{"compound": "CrB-type YGe", "system": "(100) facet, 10.6 Å slab", "method": "optPBE-vdW", "electron work function [eV]": 3.91}
{"compound": "V2Ti2O7", "space_group": "P-1", "system": "(010) surface, 5.0 Å film", "method": "r²SCAN+rVV10", "conduction band minimum below the vacuum level [eV]": 4.11}